| Compound | Method | Remark | Seebeck coefficient α (T = 300 K) [μV/K] |
|---|---|---|---|
| amorphous Zr79Si21 | r2SCAN meta-GGA | a learned potential made the glass; not converged | 1.3 |
| zirconium-nickel metallic glass (76 at.% Zr and 24 at.% Ni) | r2SCAN meta-GGA | a learned potential made the glass; not converged | 1.5 |
| amorphous W40Ni25P25B10 | r2SCAN meta-GGA | a learned potential made the glass; not converged | 1.4 |
| amorphous zirconium-copper-molybdenum-nitrogen (31 at.% Zr, 27 at.% Cu, 26 at.% Mo and 16 at.% N) | r2SCAN meta-GGA | a learned potential made the glass; not converged | 3.5 |